Calculated properties

second intermediate in the aqueous cleavage of the Si-N bond of Si(NHSiH3)3-NH2 (a cluster model of silicon nitride) by F⁻, 3 further explicit waters, etchant at 1 mol/L, associative path; at this point: adduct by B3LYP-D4/C-PCM → Si–N distance to the leaving group 1.966 Å, silicon–fluorine distance in the new bond 1.761 Å, ∠(new ligand–central atom–leaving group) 179 degrees
sixth intermediate in the aqueous cleavage of the Si-N bond of Si(NH2)2(OH)-NHSiH3 (a cluster model of silicon nitride) by HF, 3 further explicit waters, etchant at 1 mol/L, associative path; at this point: adduct by B3LYP-D4/C-PCM → Si–N distance to the leaving group 2.130 Å, silicon–fluorine distance in the new bond 1.723 Å, ∠(new ligand–central atom–leaving group) 83 degrees
first-formed intermediate of the etch step in which aqueous HF₂⁻ breaks the Si-N linkage of the silicon nitride model compound Si(OH)₂F-NHSiH₃, 3 further explicit waters, etchant at 1 mol/L, associative path; at this point: adduct by B3LYP-D4/C-PCM → Si–N distance to the leaving group 1.728 Å
the second transition state in the aqueous cleavage of the Si-N bond of Si(NH2)2F-NHSiH3 (a cluster model of silicon nitride) by F⁻, no further explicit waters, etchant at 1 mol/L, associative path; at this point: Si-N breaks by B3LYP-D4/C-PCM → Si–N distance to the leaving group 3.100 Å, modulus of the imaginary frequency ωi 96 cm^-1
third transition state in the aqueous cleavage of the Si-N bond of Si(NHSiH3)2(NH2)-NH2 (a cluster model of silicon nitride) by acid hydrolysis with H3O⁺, 3 further explicit waters, etchant at 1 mol/L, associative path; at this point: 2 H transfers by B3LYP-D4/C-PCM → Si–N distance to the leaving group 1.770 Å, modulus of the imaginary frequency ωi 98 cm^-1
second intermediate in the aqueous cleavage of the Si-N bond of Si(NHSiH3)2(NH2)-NHSiH3 (a cluster model of silicon nitride) by HF with H3O⁺, 3 further explicit waters, etchant at 1 mol/L, its parts already together, associative path; at this point: adduct by B3LYP-D4/C-PCM → Si–N distance to the leaving group 1.865 Å, silicon–fluorine distance in the new bond 1.729 Å, ∠(new ligand–central atom–leaving group) 88 degrees
second transition state in the aqueous cleavage of the Si-N bond of Si(OH)3-NHSiF3 (a cluster model of silicon nitride) by HF with H3O⁺, 3 further explicit waters, etchant at 1 mol/L, its parts already together, associative path; at this point: H transfer by B3LYP-D4/C-PCM → Si–N distance to the leaving group 1.744 Å, modulus of the imaginary frequency ωi 319 cm^-1
first transition state in the aqueous cleavage of the Si-N bond of Si(NH2)3-NHSiH3 (a cluster model of silicon nitride) by two HF, 3 further explicit waters, etchant at 1 mol/L, its parts already together, associative path; at this point: Si-F forms by B3LYP-D4/C-PCM → Si–N distance to the leaving group 1.705 Å, modulus of the imaginary frequency ωi 84 cm^-1, r(Si–F, forming) 2.424 Å, ∠(incoming group···central atom–leaving group) 77 degrees